First-principles data

A (110)-oriented surface of Zr2AuB2 in Cmmm, no. 65 (film 12.2 angstroms in thickness) was studied in MVS, where its calculated electronic band gap equals 0.0 eV. Ag8Si in C2/m was studied in LDA (remark: doubtful), where its electronic density of states near the Fermi level (within about 0.4 eV) equals 0.272 states/eV per atom.